{"compound": "Al3Pt5La2", "space_group": "Ibam, orthorhombic", "method": "r2SCAN", "N(EF) [per eV per atom]": 0.55}
{"compound": "Sr3PbCl8", "space_group": "I4/mmm", "method": "r2SCAN+rVV10", "V/N [Å³ per atom]": 28.0}
{"compound": "MgCoCr4O8", "space_group": "F-43m", "method": "r2SCAN+U", "V/N [Å³ per atom]": 10.4}
{"compound": "RbAt", "space_group": "Fm-3m, cubic", "method": "HSE06", "theoretical minimum direct energy gap [eV]": 3.95, "theoretical band gap including spin-orbit coupling [eV]": 3.04, "theoretical smallest same-k valence-to-conduction gap with SOC [eV]": 3.04}